Calculated properties

We ran r²SCAN on ZrTiNbN3 (No. 149) and found that its crystallographic density D_x is 6.854 g/cm³, its ⟨d_NN⟩ is 2.197 angstrom, its unit cell dimension a is 5.239 angstrom, its c lattice constant is 5.585 angstrom and its average distance from the Nb site to its 6 nearest neighbors is 2.237 angstrom.

When Be3ZnSeTe3 (No. 6) (under biaxial strain of -1% in the (100) plane) is calculated with HSE06, the lowest zone-center optical phonon frequency (negative if imaginary) is 57.51 cm⁻¹.